Simulation summary

When K2LiS (P4/nmm) is calculated with DFT (PBEsol), the ΔH_f is -0.89 eV/atom.